First-principles data

Task: estimate the r²SCAN result for V2FeRh3 (No. 65).
Answer: bare Drude plasma energy 4.92 eV, lowest unscreened intraband plasma energy over electric-field directions 4.55 eV, lowest plasmon energy ħω_pl 10.27 eV, localised surface plasmon Q factor (−ε1/ε2) for 633 nm light 0.06, solar absorptance αs (opaque) 34 % and VLT (10 nm film) 10 %

Task: estimate the r2SCAN + SOC result for Ba5BiSbO2 (P4/mmm).
Answer: SOC-induced valence-band spin splitting 0.00 meV, linear-in-k valence-band spin-splitting parameter 0.00 eV Å, spin-splitting energy ΔE (CB) 0.00 meV and spin-splitting coefficient α for conduction electrons 0.00 eV Å

Q: What does r²SCAN give for In5Ga2Sn2 (No. 12)?
A: The ε1 at 633 nm is -31 and the optical dielectric constant (imaginary part, 633 nm) is 28.

Task: estimate the HSE06 result for Tl3Pu2SbSe6 (No. 12).
Answer: theoretical VBM–CBM gap 1.3 eV

Task: estimate the r²SCAN result for Y3Au4Al4 (No. 71).
Answer: first-neighbor distance r(Au–Al) 2.62 angstrom and first-neighbor distance r(Y–Au) 3.01 angstrom

Task: estimate the r²SCAN result for SrAu2(SO4)4 (C2/m).
Answer: heat of formation -1.4 eV/atom

Task: estimate the r²SCAN result for V5Al (No. 65).
Answer: shortest V–V distance 2.55 angstrom and first-neighbor distance r(V–Al) 2.65 angstrom

Q: What does r2SCAN+rVV10 give for C6H8Cl4N4Pd (No. 14)?
A: The energy separation ΔE to the next valence band is 0.00 eV.